First-principles data

Q: What does PET-OMat-S (machine-learned potential) give for triclinic Cr$_2$MoNb$_2$N$_5$ (space group P1)?
A: The Voigt–Reuss–Hill shear modulus is 101.9 GPa, the Hill Young's modulus E$_H$ is 266.1 GPa, the isotropic Poisson ratio (VRH) is 0.306, the isotropic aggregate V$_P$ is 6.914 km/s, the transverse acoustic velocity v$_T$ in polycrystalline form is 3.655 km/s and the Debye temperature derived from elastic moduli is 566.1 K.

Task: estimate the SevenNet-l3i5 (machine-learned potential) result for CaTaNO2 (space group P4mm).
Answer: Voigt–Reuss–Hill shear modulus 44.14 GPa, Hill Young's modulus E$_H$ 115.7 GPa, elastic stiffness coefficient c$_{11}$ 275.6 GPa, elastic stiffness coefficient c$_{12}$ 80.59 GPa, elastic stiffness coefficient c$_{13}$ 85.89 GPa and elastic stiffness coefficient c$_{33}$ 77.86 GPa